DFT results

Formula, System, Theory, Remark, Initial-state oxygen 1s core-electron binding energy minus its mean value in the film without defects [eV], "O 1s binding energy shift in the initial-state approximation, relative to the same atom without the defect [eV]"
"InGaZnO4 (amorphous, quench rate = 3 K/ps)", "O atom (bonded to 1 Ga and 3 Zn; 3.42 Å from the defect) at an O vacancy (charge +2; the missing O was bonded to 2 In and 1 Ga; nearest metals In at 2.5 Å, In at 2.6 Å, Ga at 2.6 Å, Ga at 3.2 Å and Zn at 3.2 Å)", r2SCAN meta-GGA, "not checked against measurements; a learned potential made the glass; without the cell's charged background, about 0.2 eV higher per unit of positive charge; with the core hole its sign may differ", 0.30, 0.17